Calculated properties

Within PW6B95-D3(BJ)//ωB97X-D3(BJ), the gas-phase encounter complex of CH3CH2SH and Si(OH)(OSiH3)3 leading to H2O and Si(OSiH3)3(SCH2CH3) (singlet; second reactant: a molecular model of a lone silanol; surface modeled: silica) (remark: not checked against measurements) is found to have an enthalpy change from the free reactants at 298 K of -29.7 kJ mol⁻¹.